Calculated properties

| formula | symmetry | case | functional | remark | result |
|---|---|---|---|---|---|
| K₂TlV₃F₁₂ | R-3m | - | DFT-r2SCAN | - | net spin moment 0.3 μB per atom |
| Pb₂TiSnO₆ | I4/m | +1% isotropic strain within the (110) plane | DFT-HSE06 | - | computed minimum direct band gap 3.319 eV |
| layered hexagonal AlN | - | +1.5% isotropic strain within the (10-10) plane | DFT-PBE | - | strain energy 4.153 meV per atom; ⟨σ∥⟩ (tension positive) 4.398 GPa |
| BaAg₂SnS₄ | I222 | - | DFT-r2SCAN | - | computed minimum direct band gap 1.290 eV |
| Mg₂CdZnO₄ | P4mm | - | DFT (LDA) | - | computed minimum direct band gap 1.694 eV |
| cubic RbZnF₃ | - | - | GW (G0W0 from PBE) | - | computed electronic band gap 7.4 eV |
| IrCo₃ | Pm-3m | - | DFT-PBE | - | lowest Γ-point phonon frequency excluding acoustic modes (imaginary reported as negative) 133.4 cm^-1 |
| SnBi2Te4 | - | sheet | DFT-HSE06 | - | electron affinity 4.3 eV |
| spinel MgRh₂O₄ | - | -2% axial strain in the [001] direction | HSE06@PBE | doubtful: the step to a band edge, which was taken from another method's bands, may not hold here | computed electronic band gap 2.9 eV |
| Li₂TaNbO₆ | Amm2 | - | DFT-PBE | - | computed minimum direct band gap 3.485 eV |
| BaSnZr2O6 | P4/mmm | - | DFT-PBEsol | - | mean atomic volume 14 Å^3/atom |
| Ba₂TiSnO₆ | Pmm2 | -1.2% isotropic strain within the (100) plane | DFT-PBE | - | electron effective mass m* 0.36 mₑ |
| YBiV₂O₈ | I-4m2 | -1.5% isotropic strain within the (110) plane | DFT-PBEsol | - | out-of-plane strain normal to (110) 2.139 % |
| TiCo₂PtSi₄ | Pm | - | DFT-PBE | - | enthalpy of formation -0.5 eV atom⁻¹ |
| PdAsSe | Immm | - | PBE+D3(BJ) | - | density of electronic states g(E) within roughly 0.2 eV on either side of the Fermi level 0.551 states/eV per atom |
| KLaV2O6 | P4/mmm | - | DFT-r2SCAN | doubtful: it includes the strain energy of another functional's geometry | enthalpy of formation -2.9 eV atom⁻¹ |